Task: estimate the hybrid DFT (HSE06) result for a neutral As-on-Ga antisite defect in GaAlAs2 (space group Cm, #8) (40-atom cell).
Answer: density of states within about 0.4 eV of the Fermi level 0.287 states/eV per atom

Q: What does optB88-vdW give for a W atom occupying a Sn lattice site in A15 Mo3Sn (space group Pm-3n, #223) (1 in 8)?
A: The density of states within about 0.4 eV of the Fermi level is 0.670 states/eV per atom.

Q: What does AM05 give for AlTa2W5 (space group Pm)?
A: The density of states within about 0.4 eV of the Fermi level is 0.640 states/eV per atom.

Task: estimate the hybrid DFT (HSE06) result for a Ge atom occupying a Pt lattice site in PtTe (space group R-3m, #166) (1 in 14).
Answer: density of states within about 0.4 eV of the Fermi level 0.378 states/eV per atom